HSE06 on r2SCAN geometries predicts that an In atom (bonded to 5 O; 3.92 Å from the defect) at interstitial H (charge +1; as a hydroxyl; nearest metals Zn at 2.4 Å, Ga at 2.4 Å, In at 2.4 Å, Zn at 2.6 Å and In at 2.7 Å) in amorphous In-Ga-Zn oxide (In:Ga:Zn = 2:1:3) (remark: such values missed their lab check, which had only other elements; a learned potential made the glass; includes a lasting rearrangement of the glass) has a quadrupole coupling C_Q of ¹¹⁵In of -216 MHz.

r2SCAN predicts that an In atom (bonded to 5 O; 3.10 Å from the defect) at interstitial H (charge -1; as H on metal; nearest metals Ga at 1.7 Å, Ga at 1.8 Å, Ga at 2.6 Å, Zn at 2.7 Å and In at 3.1 Å) in amorphous In-Ga-Zn oxide (In:Ga:Zn = 1:4:1) (remark: such values missed their lab check, which had only other elements; a learned potential made the glass; usually not the lowest form at this charge) has a quadrupole coupling C_Q of ¹¹⁵In of 306 MHz and a field-gradient asymmetry η of 0.46.

HSE06 on r2SCAN geometries gives an In atom (bonded to 4 O and 1 H; to 5 O without the defect; 1.87 Å from the defect) at interstitial H (charge -1; as H on metal; nearest metals Zn at 1.7 Å, In at 1.9 Å, Zn at 2.2 Å, Zn at 3.3 Å and In at 3.5 Å) in amorphous In-Ga-Zn oxide (In:Ga:Zn = 5:1:6) (remark: such values missed their lab check, which had only other elements; a learned potential made the glass; usually not the lowest form at this charge) a quadrupole coupling C_Q of ¹¹⁵In of 356 MHz.

HSE06 on r2SCAN geometries predicts that an In atom (bonded to 6 O; to 5 O without the defect; 2.47 Å from the defect) at an O vacancy holding two H (charge +2; as one H on metal and a hydroxyl; the missing O was bonded to 1 In and 2 Ga; nearest metals Ga at 1.9 Å, In at 2.2 Å, Ga at 2.5 Å, Ga at 2.8 Å and Ga at 3.6 Å) in amorphous In-Ga oxide (In:Ga = 1:2) (remark: such values missed their lab check, which had only other elements; a learned potential made the glass) has a quadrupole coupling C_Q of ¹¹⁵In of -217 MHz.

HSE06 on r2SCAN geometries predicts that an In atom (bonded to 6 O; 3.44 Å from the defect) at an O vacancy holding one H (charge -1; as H on metal; the missing O was bonded to 1 In and 2 Ga; nearest metals In at 1.5 Å, Ga at 2.1 Å, Ga at 2.1 Å, In at 3.2 Å and Ga at 3.4 Å) in amorphous In-Ga oxide (In:Ga = 2:1) (remark: such values missed their lab check, which had only other elements; a learned potential made the glass; the structure isn't a minimum in HSE06; it may ionize in a larger cell; metals trap two of the electrons, and in HSE06 such forms are almost never as stable as charge +1) has a quadrupole coupling C_Q of ¹¹⁵In of 220 MHz.

r2SCAN with semicore states predicts that an In atom (bonded to 5 O at 2.07 to 2.18 Å) in amorphous In-Ga mixed oxide with a molar In-to-Ga ratio of 1:1 (defect-free, melt-quenched sample 8) (remark: such values missed their lab check, which had only other elements; a learned potential made the glass) has a quadrupole coupling C_Q of ¹¹⁵In of 163 MHz.

LAK on r2SCAN geometries predicts that an In atom (bonded to 5 O; to 6 O without the defect; 2.58 Å from the defect) at an O vacancy holding one H (charge +1; as H on metal; the missing O was bonded to 2 In and 2 Zn; nearest metals Zn at 2.2 Å, Zn at 2.3 Å, In at 2.3 Å, In at 2.6 Å and In at 3.0 Å) in amorphous In-Zn mixed oxide with a molar In-to-Zn ratio of 2:1 (remark: such values missed their lab check, which had only other elements; a learned potential made the glass; the sign means little, as η is near 1) has a quadrupole coupling C_Q of ¹¹⁵In of 248 MHz.

LAK on r2SCAN geometries predicts that an In atom (bonded to 6 O; 3.80 Å from the defect) at an O vacancy (charge +2; the missing O was bonded to 2 In and 1 Zn; nearest metals In at 2.4 Å, Zn at 2.5 Å, In at 2.6 Å, In at 3.3 Å and In at 3.6 Å) in a-In–Ga–Zn–O with cation ratio In:Ga:Zn = 10:1:1 (remark: such values missed their lab check, which had only other elements; a learned potential made the glass; the structure isn't a minimum in HSE06; includes a lasting rearrangement of the glass) has a quadrupole coupling C_Q of ¹¹⁵In of 128 MHz.

r2SCAN gives an In atom (bonded to 5 O; 2.51 Å from the defect) at interstitial H (charge +1; as a hydroxyl; nearest metals Zn at 2.4 Å, In at 2.5 Å, Zn at 2.7 Å, In at 2.8 Å and Ga at 2.8 Å) in a-In–Ga–Zn–O with cation ratio In:Ga:Zn = 3:1:2 (remark: such values missed their lab check, which had only other elements; a learned potential made the glass) a quadrupole coupling C_Q of ¹¹⁵In of -185 MHz and a field-gradient asymmetry η of 0.85.

LAK on r2SCAN geometries gives an In atom (bonded to 6 O; 2.74 Å from the defect) at an O vacancy holding two H (charge +2; as one H on metal and a hydroxyl; the missing O was bonded to 1 Ga and 2 Zn; nearest metals Ga at 1.9 Å, Zn at 2.0 Å, Zn at 2.5 Å, Ga at 3.3 Å and Zn at 3.4 Å) in amorphous In-Ga-Zn oxide (In:Ga:Zn = 1:1:2) (remark: such values missed their lab check, which had only other elements; a learned potential made the glass) a quadrupole coupling C_Q of ¹¹⁵In of 209 MHz.

LAK on r2SCAN geometries gives an In atom (bonded to 5 O at 2.12 to 2.18 Å) (the lower in coupling of 2 such) in In₂O₃ in the amorphous state (defect-free, melt-quenched sample 7) (remark: such values missed their lab check, which had only other elements; a learned potential made the glass) a quadrupole coupling C_Q of ¹¹⁵In of 245 MHz.

r2SCAN gives an In atom (bonded to 5 O; 2.55 Å from the defect) at interstitial H (charge -1; as a hydroxyl; nearest metals Zn at 2.4 Å, In at 2.6 Å, Ga at 2.6 Å, Ga at 2.6 Å and Zn at 2.7 Å) in a-In–Ga–Zn–O with cation ratio In:Ga:Zn = 1:3:6 (remark: such values missed their lab check, which had only other elements; a learned potential made the glass; metals trap two of the electrons, and in HSE06 such forms are almost never as stable as charge +1) a quadrupole coupling C_Q of ¹¹⁵In of 147 MHz and a field-gradient asymmetry η of 0.28.